Relaxed structures from a DFT study of a free-standing 0.97 nm diameter [0001] nanowire of Pt2Al3 (P-3m1); 24 atoms per repeat

They can include metastable forms, forms that only their symmetry keeps from distorting, and reference structures, such as a clean host or a free molecule. Many lattices were held, and may come from another functional.

A wire (14 Al and 10 Pt atoms), relaxed in PBEsol:
24
Lattice="5.1893 0 0 0 19.8 0 0 -9.9 17.1473" pbc="T F F"
Pt 0.902 5.951 4.504
Al 3.402 6.006 4.478
Al 1.836 3.913 5.529
Pt 4.326 3.915 5.6
Al 1.787 7.969 5.612
Pt 4.287 7.974 5.672
Al 4.914 1.857 6.788
Al 0 5.971 6.805
Al 3.353 8.105 7.949
Pt 0.945 3.916 7.977
Al 3.384 3.898 7.966
Pt 0.863 8.043 7.983
Al 1.836 1.795 9.198
Pt 4.326 1.857 9.164
Al 1.806 6.002 9.181
Pt 4.245 5.984 9.17
Al 0 3.929 10.342
Al 0.276 8.043 10.359
Pt 0.902 1.926 11.475
Al 3.402 1.931 11.536
Pt 0.863 5.985 11.547
Al 3.353 5.987 11.618
Pt 4.287 3.949 12.643
Al 1.787 3.894 12.67

A wire (14 Al and 10 Pt atoms), relaxed in r2SCAN:
24
Lattice="5.1893 0 0 0 19.8 0 0 -9.9 17.1473" pbc="T F F"
Pt 0.91 5.963 4.488
Al 3.402 6.011 4.472
Al 1.832 3.939 5.531
Pt 4.318 3.919 5.6
Al 1.787 7.972 5.604
Pt 4.279 7.982 5.654
Al 4.91 1.869 6.795
Al 0 5.98 6.79
Al 3.357 8.091 7.928
Pt 0.945 3.922 7.98
Al 3.379 3.892 7.963
Pt 0.871 8.041 7.98
Al 1.832 1.809 9.219
Pt 4.318 1.859 9.167
Al 1.81 6.007 9.184
Pt 4.244 5.978 9.167
Al 0 3.92 10.357
Al 0.279 8.031 10.353
Pt 0.91 1.918 11.493
Al 3.402 1.928 11.543
Pt 0.871 5.981 11.547
Al 3.357 5.961 11.616
Al 1.787 3.889 12.676
Pt 4.279 3.937 12.659
